Simulation summary

[PBE] Nb4C2PS (space group P-6m2, hexagonal), +1.2% biaxial strain parallel to (0001): strain normal to the (0001) plane = -1.110 %
[PBE] Al2GaAs3 (space group I-4m2, tetragonal), +2% biaxial strain parallel to (001): energy relative to the unstrained cell = 5.912 meV/atom, mean in-plane stress, positive in tension = 1.994 GPa
[LDA] Mg3BeO4 (space group P3m1, trigonal): theoretical smallest direct gap = 3.927 eV
[WC] Zr2CN (space group Imma, orthorhombic) (remark: doubtful: it includes the strain energy of another functional's geometry): energy relative to the R-3m order = -1.414 meV/atom